Computed values

triclinic As2OS2 in P1, neutral missing As atom (site 4 of 4), 30 atoms/cell; rVV10; net μ_spin per cell: 1 μB; largest atomic spin magnetic moment: 0.130 μB
cubic Fe4MnSc in F-43m, neutral missing Mn atom, 24 atoms/cell; PBEsol+DMFT; largest paramagnetic-state d-shell local moment at long times: 3.673 μB; max. d-shell μ_inst: 3.808 μB
monoclinic Cd3Mg2Se2Te3 in Cm; BEEF-vdW; me*: 0.12 m0
Nb2O5 in P-1, Sn substituting for Nb, 1 in 8; LDA; net μ_spin per cell: 1 μB; largest atomic spin magnetic moment: 0.641 μB
trigonal CHf2N5Nb4 in P3m1; r²SCAN; lattice constant a: 3.045 Å; length of lattice vector c: 16.54 Å
monoclinic Ge2Zr in P2_1/m; r²SCAN; lattice constant a: 3.815 Å; lattice parameter b: 3.770 Å; length of lattice vector c: 7.845 Å; ρ_calc: 7.174 g/cc; mean NN distance: 2.679 Å; mean Ge–neighbor distance (8 nearest neighbors): 2.804 Å
monoclinic C3Ge2Si3 in Pm; vdW-DF3-opt1; density of states N(E) averaged over approximately EF ± 0.4 eV: 0.167 states/eV per atom
tetragonal FePt4 in I4/m, (100)-oriented surface, 12.2 Å thick film; GGA-PBEsol; magnetic moment per atom: 0.79 Bohr magnetons per atom